Crystal; Symmetry; Case; Functional; Result
Mg3Cd3S2Se4; P3m1; Hg on the Cd site (HgCd) (next to 3 S and 1 Se), 1 in 12; r²SCAN; energy of substitution 1.18 eV
CsBC4N4; C2/c; Cd on the B site (CdB), 1 in 4; r²SCAN; "length of lattice vector a 10.55 Å; b lattice parameter 15.53 Å; c-axis length 7.614 Å; doped-site bond distance d_avg, averaged over the 4 nearest neighbours 2.162 Å; volume change per atom 5.434 %"
ScInAl2N4; P3m1; (11-20) surface, 6.6 Å film; LDA; ionization potential (IP) 5.16 eV
(11-20) NaScS2 surface; R-3m; 5.6 Å film; PBEsol; ionization potential (IP) 4.74 eV